First-principles data

When a-Ga19.5Sn8.9Zn7Zr3.5O61.1 is calculated with r²SCAN with HSE06's shift (remark: a learned potential made the glass), the RI at 633 nm is 1.988. We ran r²SCAN with HSE06's shift on a-In19.7Sn9.5Zn6.7Al3.6O60.6 (remark: a learned potential made the glass) and found that its RI at 633 nm is 2.071. We ran r²SCAN with HSE06's shift on a-SiN0.695 (2.619 g/cc) (remark: a learned potential made the glass; this method failed a lab check: refractive index) and found that its RI at 633 nm is 2.906. When a-Zn23Si9.8Sn8.2O59 is calculated with r²SCAN with HSE06's shift (remark: a learned potential made the glass), the RI at 633 nm is 1.869. We ran r²SCAN with HSE06's shift on a-Zn16.1Ga9.7Si8.5Sn6O59.7 (remark: a learned potential made the glass) and found that its RI at 633 nm is 1.837. We ran r²SCAN with HSE06's shift on a-BN:H (43 at.% B, 27 at.% N and 30 at.% H, 2.489 g/cc) (remark: a learned potential made the glass; this method failed a lab check: refractive index) and found that its RI at 633 nm is 2.449. When amorphous In68Sn23Si9 oxide is calculated with r²SCAN with HSE06's shift (remark: a learned potential made the glass), the RI at 633 nm is 2.059. When a-In38.4Zn2O59.6 is calculated with r²SCAN with HSE06's shift (remark: a learned potential made the glass), the RI at 633 nm is 2.175. When a-In20.5Mg10.3Ga8.5Zn3.4O57.3 is calculated with r²SCAN with HSE06's shift (remark: a learned potential made the glass), the RI at 633 nm is 1.999. We ran r²SCAN with HSE06's shift on a-BN:H (45 at.% B, 29 at.% N and 26 at.% H, 2.031 g/cc) (remark: a learned potential made the glass; this method failed a lab check: refractive index) and found that its RI at 633 nm is 2.151. We ran r²SCAN with HSE06's shift on a-SiB1.474C2.789 (2.455 g/cc) (remark: a learned potential made the glass; this method failed a lab check: refractive index) and found that its RI at 633 nm is 2.922. When a-In25.9Si5.8Sn3.9Zn3.1O61.3 is calculated with r²SCAN with HSE06's shift (remark: a learned potential made the glass), the RI at 633 nm is 2.017. We ran r²SCAN with HSE06's shift on amorphous In51Si29Zn15Ga5 oxide (remark: a learned potential made the glass) and found that its RI at 633 nm is 1.879. When a-SiN0.316 (2.488 g/cc) is calculated with r²SCAN with HSE06's shift (remark: a learned potential made the glass; this method failed a lab check: refractive index), the RI at 633 nm is 3.476. When a-SiC0.493 (2.376 g/cc) is calculated with r²SCAN with HSE06's shift (remark: a learned potential made the glass; this method failed a lab check: refractive index), the RI at 633 nm is 3.475. We ran r²SCAN with HSE06's shift on a-In33Sn5.8O61.2 (remark: a learned potential made the glass) and found that its RI at 633 nm is 2.156.